DFT results

DFT (r2SCAN) gives tetragonal Zr2La2O5S2 [I4/mmm, no. 139] a magnetic moment of 0.00 Bohr magnetons per atom. DFT (r2SCAN) predicts that AlSiP [R3m] has a ΔE_f of -0.44 eV atom⁻¹. ensemble Monte Carlo (on r2SCAN's valleys corrected by HSE06) gives monoclinic ordered Mg0.5Cd0.5Te0.75Se0.25 [C2, no. 5] a percentage fall in electron velocity from its maximum on doubling the field of 31 %, a peak electron drift velocity of 1.43 10⁷ cm/s, an electric field to reach 90% of the maximum electron drift velocity of 29 kV/cm, an electron drift mobility in the field direction from Monte Carlo simulation of 520 cm² V⁻¹ s⁻¹, a field E_peak of maximum electron drift velocity of 38 kV/cm and an average electron energy at 100 kV/cm of 0.770 eV. r2SCAN, from the optical spectrum gives L12 Al3Sc a Drude plasma energy ħω_p of 5.91 eV. r2SCAN+rVV10 predicts that monoclinic SiSe2 [P2_1/c, no. 14] has a lattice thermal conductivity along the a axis at room temperature from the Boltzmann transport equation with r2SCAN of 0.63 W/m-K, a b-axis lattice thermal conductivity at room temperature from the Boltzmann transport equation with r2SCAN of 1.29 W/m-K, a lattice thermal conductivity along [001] at room temperature obtained by solving the BTE with r2SCAN force constants of 1.72 W/m-K, a Λ_50 at room temperature (phonon BTE, r2SCAN) of 14.7 nm, a r2SCAN-BTE orientationally averaged lattice thermal conductivity at room temperature in the isotopically pure limit of 1.25 W/m-K and a τ_4ph⁻¹/τ_tot⁻¹ for heat-carrying modes (r2SCAN-BTE, T = 300 K) of 12.6 %. ensemble Monte Carlo (on r2SCAN's valleys corrected by HSE06) predicts that monoclinic SnZn3K2P4 [Cm, no. 8] has an electron drift velocity at 100 kV/cm of 1.49 10⁷ cm/s. r2SCAN, harmonic gives orthorhombic Cu2BaTe2 [Pnma, no. 62] a frequency of the lowest-lying optic mode at the Brillouin-zone centre (r²SCAN, imaginary taken as negative) of 19 cm-1, a highest Γ-point phonon frequency without LO-TO splitting (r2SCAN) of 165 cm-1, a softest cell-doubling zone-boundary phonon in r2SCAN (imaginary frequencies given as negative) of 17 cm-1, a largest imaginary phonon frequency (r2SCAN, given as negative, 0 if none) of 0 cm-1, a max. phonon freq. (r2SCAN) of 167 cm-1 and an avg. phonon freq. (DFT, r2SCAN) of 98 cm-1. r2SCAN+rVV10, harmonic predicts that tetragonal ordered InSb0.5As0.5 [P-4m2, no. 115] has a softest cell-doubling zone-boundary phonon in r2SCAN (imaginary frequencies given as negative) of 35 cm-1, a highest Γ-point phonon frequency without LO-TO splitting (r2SCAN) of 202 cm-1, a frequency of the lowest-lying optic mode at the Brillouin-zone centre (r²SCAN, imaginary taken as negative) of 44 cm-1, an avg. phonon freq. (DFT, r2SCAN) of 131 cm-1, a zero-point energy (ZPE) calculated with r2SCAN of 24.3 meV atom⁻¹ and an upper edge divided by lower edge of the lowest-frequency gap in the r2SCAN phonon spectrum (set to 1 without a gap) of 1.